First-principles data

Formula  Symmetry  Case  Method  Magnetization M [Bohr magnetons per atom]
FeNi3S4  P-43m, cubic  (001) plane strained biaxially by +3%, remaining dimensions unchanged  r2SCAN  0.04
Al2CoCuIr2Ti2  P-4m2, tetragonal  parallel spins  PBEsol  0.16